Relaxed structures from a DFT study of C on Si's site near the interface of SiO2 on 4H-SiC(1-100)

They can include metastable forms and reference structures, such as a clean host or a free molecule. Learned potentials proposed many of the starting structures, and made any amorphous part.

A periodic cell (C161H8O138Si223), relaxed in HSE06:
530
Lattice="12.3112 10.0772 0 -12.3112 10.0772 0 -0.1149 0.7693 25.09" pbc="T T T"
C 4.62 7.193 0.148
Si -4.684 5.161 0.189
Si 4.531 5.277 0.175
C -4.543 7.066 0.208
C 7.77 7.074 0.207
C -7.698 7.192 0.165
C 1.5 7.184 0.249
H -9.268 10.028 0.188
H 3.047 10.031 0.189
Si -4.683 15.245 0.19
Si 4.531 15.356 0.185
C 1.496 17.262 0.25
Si 1.484 5.294 0.329
Si 1.485 15.372 0.33
Si -1.558 5.143 0.368
C -1.564 7.035 0.374
Si -1.557 15.225 0.361
C -1.566 17.118 0.367
Si 3.032 2.786 1.131
C -3.156 4.54 1.14
Si -9.248 7.762 1.141
Si -6.139 7.768 1.065
Si 3.069 7.762 1.134
Si 6.173 7.77 1.062
Si -6.208 12.768 1.15
Si 3.033 12.863 1.136
C -3.154 14.619 1.137
C -6.232 14.654 1.057
C 6.079 14.653 1.061
Si -0.01 2.649 1.174
Si -3.121 2.696 1.243
C -0.005 4.536 1.189
C 3.041 4.679 1.193
Si -3.092 7.753 1.209
Si -0.023 7.759 1.191
Si 9.22 7.757 1.208
C -9.261 9.63 1.212
C -0.068 9.638 1.21
C 3.052 9.63 1.211
C -6.136 9.653 1.176
C -3.112 9.65 1.198
C 6.175 9.654 1.177
C 9.199 9.653 1.197
Si -0.01 12.726 1.173
Si -3.119 12.774 1.24
Si 6.102 12.769 1.154
C -0.007 14.614 1.187
C 3.04 14.756 1.198
Si -0.026 17.838 1.19
C -0.07 19.716 1.209
C 1.536 2.087 2.041
Si -7.711 10.28 2.033
Si 4.6 10.28 2.035
C -7.755 12.179 2.012
C 1.536 12.165 2.043
C 4.556 12.179 2.016
C -1.562 2.08 2.085
Si -10.805 10.271 2.054
Si -4.639 10.266 2.103
Si -1.581 10.262 2.109
Si 1.508 10.271 2.054
Si 7.671 10.266 2.104
Si 10.729 10.263 2.109
C -4.671 12.163 2.079
C -1.562 12.158 2.084
C 7.639 12.163 2.081
Si -6.195 5.217 2.882
Si -3.127 5.212 2.924
Si 6.116 5.217 2.879
C -6.156 7.116 2.863
C 3.063 7.139 2.924
C 6.155 7.117 2.861
Si -3.126 15.289 2.923
C 3.059 17.216 2.929
Si -0.022 5.201 2.958
Si 3.052 5.252 2.955
C -3.097 7.107 2.959
C -0.018 7.102 2.951
Si -0.023 15.279 2.958
Si 3.051 15.329 2.959
C -3.097 17.185 2.958
C -0.021 17.179 2.95
Si -1.564 2.704 3.843
Si 1.519 2.708 3.823
C -4.662 4.594 3.809
C -1.579 4.591 3.823
C 1.518 4.598 3.849
C 4.592 4.601 3.811
Si -4.641 7.736 3.819
Si -1.556 7.732 3.844
Si 1.522 7.747 3.831
Si 7.669 7.735 3.82
Si -7.702 7.753 3.79
Si 4.611 7.753 3.791
C -10.805 9.635 3.831
C -7.709 9.642 3.813
C 1.508 9.635 3.832
C 4.602 9.641 3.815
Si -7.735 12.788 3.803
Si -4.654 12.784 3.836
Si -1.564 12.781 3.843
Si 1.519 12.785 3.825
Si 4.576 12.787 3.806
Si 7.657 12.783 3.838
C -4.662 14.672 3.807
C -1.579 14.669 3.823
C 4.591 14.678 3.813
Si -1.558 17.809 3.845
Si 1.517 17.825 3.832
C -4.636 9.624 3.856
C -1.568 9.621 3.863
C 7.674 9.623 3.858
C 10.742 9.621 3.864
C 1.517 14.675 3.851
Si -0.025 0.185 4.729
C -0.024 2.082 4.715
Si -9.257 10.262 4.704
Si -6.181 10.265 4.713
Si -3.101 10.26 4.74
Si -0.024 10.263 4.729
Si 3.055 10.262 4.707
Si 6.13 10.264 4.716
Si 9.209 10.259 4.741
C -9.261 12.159 4.703
C -6.194 12.159 4.695
C -3.105 12.158 4.722
C -0.024 12.16 4.716
C 3.05 12.158 4.707
C 6.117 12.158 4.698
C 9.205 12.156 4.723
Si -4.648 5.227 5.59
Si -1.57 5.226 5.6
Si 1.511 5.228 5.621
Si 4.594 5.228 5.587
C -7.709 7.124 5.577
C -4.639 7.119 5.594
C -1.559 7.116 5.615
C 1.52 7.122 5.616
C 4.604 7.125 5.579
C 7.672 7.118 5.598
Si -4.648 15.304 5.59
Si -1.57 15.303 5.601
Si 1.51 15.304 5.624
Si 4.593 15.305 5.588
C -1.561 17.193 5.618
C 1.513 17.199 5.617
Si -0.032 2.708 6.486
C -3.104 4.595 6.484
C -0.039 4.597 6.499
C 3.057 4.598 6.498
Si -6.174 7.746 6.476
Si -3.099 7.744 6.492
Si -0.025 7.743 6.506
Si 3.067 7.743 6.492
Si 6.138 7.746 6.481
C -9.26 9.632 6.482
C -6.175 9.634 6.484
C -3.093 9.633 6.508
C -0.025 9.632 6.502
C 3.053 9.632 6.486
C 6.136 9.633 6.487
C 9.217 9.632 6.51
Si -9.264 12.784 6.472
Si -6.183 12.783 6.461
Si -3.098 12.784 6.494
Si -0.031 12.786 6.488
Si 3.047 12.783 6.477
Si 6.128 12.782 6.463
Si 9.212 12.783 6.495
C -6.187 14.671 6.467
C -3.102 14.674 6.484
C -0.04 14.675 6.503
C 3.057 14.674 6.5
C 6.124 14.67 6.468
Si -3.1 17.821 6.498
Si -0.03 17.82 6.513
Si 3.062 17.82 6.487
C -0.027 19.708 6.503
C -7.719 12.157 7.327
C 4.593 12.155 7.331
C -1.558 2.088 7.397
C 1.501 2.08 7.356
Si -10.8 10.263 7.375
Si -7.718 10.261 7.355
Si -4.635 10.265 7.372
Si -1.555 10.268 7.398
Si 1.511 10.263 7.378
Si 4.594 10.26 7.36
Si 7.675 10.264 7.374
Si 10.755 10.266 7.398
C -4.643 12.159 7.353
C -1.557 12.168 7.398
C 1.501 12.158 7.36
C 7.667 12.158 7.356
C -6.163 7.118 8.244
Si -6.186 15.304 8.235
Si 6.126 15.303 8.234
Si -3.1 5.23 8.261
Si -0.047 5.227 8.281
Si 3.059 5.225 8.284
C -3.096 7.122 8.267
C -0.032 7.12 8.29
C 3.073 7.12 8.284
C 6.15 7.119 8.253
Si -3.098 15.307 8.263
Si -0.048 15.305 8.287
Si 3.057 15.301 8.285
C -3.099 17.2 8.277
C -0.041 17.198 8.303
C 3.064 17.195 8.273
Si 1.491 2.699 9.122
C -4.652 4.597 9.095
C 1.493 4.59 9.146
Si -7.685 7.732 9.143
Si -4.632 7.749 9.15
C -7.71 9.616 9.119
C -4.625 9.635 9.143
C 4.603 9.618 9.127
C 7.685 9.635 9.146
Si -7.714 12.785 9.078
Si -4.644 12.787 9.12
Si 1.491 12.776 9.128
Si 4.598 12.783 9.083
Si 7.667 12.787 9.122
C -4.65 14.675 9.091
Si -1.557 2.714 9.184
C -1.582 4.606 9.207
C 4.611 4.599 9.167
Si -1.577 7.75 9.182
Si 1.519 7.745 9.157
Si 4.636 7.735 9.164
Si 7.679 7.751 9.161
C -10.805 9.63 9.152
C -1.549 9.64 9.176
C 1.507 9.631 9.157
C 10.76 9.638 9.177
Si -1.555 12.794 9.186
C -1.581 14.687 9.216
C 1.492 14.666 9.152
C 4.613 14.672 9.168
Si -1.587 17.827 9.204
Si 1.516 17.821 9.156
C -9.255 12.125 9.906
C 3.057 12.124 9.911
Si -9.246 10.228 10.004
Si 3.065 10.228 10.01
Si -6.178 10.265 9.988
Si -3.089 10.278 10.043
Si 6.135 10.268 9.992
Si 9.221 10.277 10.042
C -6.198 12.146 9.951
C 6.115 12.149 9.961
C -3.111 12.162 10.017
C 9.198 12.159 10.019
C -0.01 2.098 10.099
Si -0.018 10.272 10.085
C -0.011 12.177 10.108
Si -0.016 20.349 10.078
Si -4.66 5.234 10.841
Si -4.658 15.313 10.834
Si 1.485 5.237 10.912
C -7.639 7.112 10.929
C -4.627 7.134 10.932
C 1.525 7.127 10.933
C 7.686 7.137 10.949
Si 1.484 15.313 10.918
C 1.518 17.204 10.933
Si 4.655 5.224 10.98
Si -1.595 5.256 11.011
C 4.693 7.121 10.967
C -1.599 7.15 10.986
Si -1.596 15.336 11.025
Si 4.654 15.295 10.979
C -1.619 17.232 11.031
Si -9.272 12.779 11.602
Si 3.039 12.777 11.607
C 3.035 4.59 11.735
Si 6.075 12.744 11.717
Si -6.24 12.752 11.701
C 3.038 14.665 11.738
C -3.192 4.561 11.779
Si 3.118 7.697 11.779
Si -6.13 7.809 11.828
Si -0.029 7.761 11.805
C -9.231 9.569 11.785
C 3.081 9.57 11.791
C -6.168 9.682 11.755
C -3.085 9.699 11.831
C 6.146 9.69 11.758
C 9.229 9.705 11.83
Si -3.098 12.765 11.789
Si 9.209 12.759 11.792
C -6.099 14.622 11.825
C -3.192 14.645 11.781
Si -0.03 17.842 11.813
Si 3.115 17.773 11.77
Si -0.008 2.755 11.91
C -0.045 4.65 11.914
Si -3.133 7.822 11.866
Si 6.22 7.83 11.879
C -0.012 9.626 11.88
Si -0.01 12.83 11.923
C 6.215 14.62 11.854
C -0.045 14.728 11.93
Si -3.171 17.916 11.917
C -0.012 19.705 11.871
C 1.615 2.051 12.639
Si -7.715 10.283 12.642
Si 4.596 10.282 12.649
C 1.618 12.13 12.65
C -7.795 12.174 12.584
C -4.701 12.204 12.624
C 4.516 12.17 12.587
C -1.569 2.095 12.697
Si -10.736 10.224 12.676
Si 1.577 10.223 12.687
Si -4.657 10.338 12.664
Si 7.659 10.307 12.669
C -1.573 12.164 12.71
C 7.609 12.182 12.662
Si -1.543 10.291 12.785
Si 10.775 10.305 12.77
O -3.611 4.943 13.132
O -3.628 15.075 13.119
O 3.278 6.921 13.23
O 3.289 17 13.221
O -0.09 7.098 13.303
O -0.068 17.185 13.314
Si 2.971 5.333 13.441
Si 2.994 15.412 13.441
O -5.916 7.51 13.456
O -3.333 7.57 13.495
O 6.545 7.629 13.537
Si -5.166 14.544 13.48
Si 7.161 14.527 13.515
Si 0.066 5.503 13.601
Si 0.087 15.589 13.617
O -3.481 17.752 13.58
H -1.631 2.475 13.725
H -1.641 12.553 13.735
O 2.114 2.517 13.924
O 2.123 12.606 13.929
O -4.972 12.938 13.852
O 7.321 12.917 13.883
H -7.676 9.831 14.046
O 7.641 9.576 14.148
H 4.645 9.827 14.052
Si -8.561 12.854 14.118
Si 3.762 12.856 14.119
O 1.545 5.252 14.178
C 7.677 8.184 14.206
O -10.575 9.72 14.207
O -4.694 9.732 14.177
O 1.748 9.719 14.217
O 1.57 15.326 14.183
O 3.957 4.398 14.328
Si -4.642 8.106 14.326
O 10.856 9.867 14.34
O 4.004 14.479 14.315
O -1.475 9.82 14.354
O -5.85 15.196 14.739
O -0.937 5.071 14.787
O -0.91 15.188 14.82
O -5.659 5.129 14.853
O -8.122 12.166 15.484
O 4.19 12.159 15.485
O 7.634 7.857 15.557
O 2.844 7.754 15.732
Si 1.796 9.001 15.661
O 2.784 17.825 15.74
Si 1.763 19.089 15.654
O -4.625 7.835 15.919
Si -1.093 9.421 15.881
O 0.237 18.623 15.948
Si -1.135 19.489 15.861
O 0.267 8.53 15.955
Si -0.995 4.656 16.349
Si -6.204 15.218 16.304
O -1.309 3.07 16.422
O -7.255 6.407 16.436
Si -0.928 14.785 16.387
Si 6.102 15.248 16.368
O 5.15 6.434 16.521
O -1.259 13.203 16.463
O -2.384 18.708 16.476
O -2.325 8.706 16.614
O -10.021 10.106 16.737
O 2.316 10.096 16.748
Si -8.331 7.53 16.824
Si 4.026 7.535 16.837
O -0.751 10.722 16.753
O 11.443 10.666 16.828
Si -8.126 12.921 16.917
Si 4.223 12.91 16.918
O 5.513 13.853 16.933
Si 8.418 8.363 16.964
O -6.857 13.891 16.961
O -4.757 15.164 16.965
O 2.925 3.834 17.111
O 0.42 4.899 17.132
O -2.212 5.424 17.06
O -7.687 9.024 17.081
O 4.658 9.03 17.112
O 2.995 13.936 17.125
O 0.509 15.02 17.129
Si -3.778 8.365 17.234
O -2.095 15.565 17.163
O -4.916 5.317 17.271
Si -0.65 2.019 17.461
Si -0.582 12.124 17.457
O 0.902 2.395 17.699
Si 3.616 10.148 17.726
Si -8.715 10.152 17.707
O 0.962 12.515 17.718
Si 1.497 3.896 17.839
O 7.776 9.646 17.799
O -8.123 11.647 17.922
O 4.213 11.643 17.93
Si 1.567 14.011 17.851
Si -3.54 15.599 17.884
Si -3.523 5.538 17.998
O -4.524 9.642 17.957
O -3.85 17.207 18.056
O 3.246 7.117 18.199
O 3.257 17.188 18.216
O -3.602 7.149 18.327
O -1.309 2.172 18.919
O -1.258 12.197 18.912
O -3.45 4.361 19.127
O -3.531 14.5 19.102
O -9.119 9.603 19.177
O 3.203 9.599 19.194
O 1.756 4.302 19.379
Si 7.993 10.174 19.365
O 1.822 14.418 19.389
Si 3.316 8.014 19.546
Si -4.313 10.221 19.493
Si -8.988 8.027 19.552
O 9.547 9.732 19.567
O -2.747 9.809 19.647
O 7.878 11.843 19.691
O -4.446 11.886 19.761
O 4.779 7.734 20.156
O -7.518 7.778 20.163
O 6.968 9.297 20.329
Si 8.515 13.311 20.274
Si -3.792 13.369 20.271
O 2.051 7.624 20.44
O -0.634 8.192 20.377
O 2.057 17.717 20.447
O -0.648 18.234 20.363
Si -1.079 2.169 20.521
O -5.326 9.329 20.454
Si -1.049 12.265 20.514
Si -1.691 19.445 20.717
Si -1.665 9.4 20.769
Si 1.164 4.337 20.881
Si 1.203 14.426 20.88
O 0.138 3.095 21.034
Si 6.091 8.081 21.024
O 11.475 10.72 21.007
O -2.423 12.939 21.025
O 0.184 13.178 21.003
O -2.465 2.779 21.079
O 0.374 5.751 21.058
Si 0.595 7.359 21.074
Si -6.217 8.079 21.067
O -0.824 10.758 21.072
O 0.398 15.828 21.065
Si 0.598 17.437 21.071
O -5.393 6.689 21.246
O 6.928 6.705 21.242
O -4.55 14.283 21.418
O 7.747 14.26 21.399
O 9.64 8.983 21.937
O 2.395 4.143 21.954
O -2.653 8.977 21.966
O 2.423 14.222 21.961
Si -4.53 5.64 22.152
Si -4.526 15.742 22.159
O -3.091 6.422 22.349
O -3.085 16.514 22.357
O -6.825 8.362 22.531
O 5.498 8.417 22.487
O 0.637 7.899 22.583
O 0.629 17.986 22.578
Si -2.949 7.88 23.078
O -9.374 8.98 23.137
O 2.942 8.978 23.129
Si -2.951 17.98 23.072
Si 2.727 4.508 23.498
Si 2.739 14.587 23.506
Si -7.835 8.937 23.627
Si 4.485 8.946 23.607
O -4.999 5.462 23.712
Si 1.414 8.794 23.656
O -11.547 10.306 23.702
O 0.767 10.302 23.703
O -5.006 15.558 23.713
Si 1.407 18.874 23.657
O 4.079 5.417 23.758
O -7.34 10.498 23.761
O 4.965 10.509 23.765
O 4.088 15.497 23.768
O 1.449 5.423 23.923
O -4.315 8.232 23.925
O 7.993 8.244 23.925
O -1.814 10.944 23.918
O 10.495 10.949 23.913
O -4.659 10.975 23.884
O 7.649 10.981 23.884
O 1.457 15.501 23.924
H -1.622 5.495 24.047
H -1.618 15.576 24.041
O -1.673 8.102 24.058
O -1.676 18.201 24.053
Si -0.328 1.039 24.583
O 2.853 3.266 24.575
Si -0.324 11.114 24.584
Si -6.133 11.195 24.575
Si 6.176 11.2 24.577
Si -3.237 11.282 24.624
Si 9.073 11.286 24.622
O 2.858 13.344 24.581
O -0.092 2.655 24.786
O -0.089 12.73 24.786
O -6.345 12.802 24.764
O 5.965 12.806 24.767
O -3.225 12.902 24.832
O 9.085 12.905 24.834
